{"compound": "cubic magnesium germanide", "method": "r²SCAN+rVV10", "frequency of the lowest Γ-point optical mode [cm⁻¹]": 223, "highest optical phonon frequency for q → 0 including the nonanalytic term [cm⁻¹]": 272}
{"compound": "ZnSe2S", "space_group": "No. 40", "method": "HSE", "calculated Eg (direct) [eV]": 1.97}
{"compound": "AgAlSnTe4", "space_group": "No. 82", "method": "r²SCAN+rVV10", "cell volume per atom [A^3/atom]": 32.9}
{"compound": "LiC5O4N2H3·H2O", "space_group": "P1", "method": "HSE", "calculated bandgap [eV]": 4.12}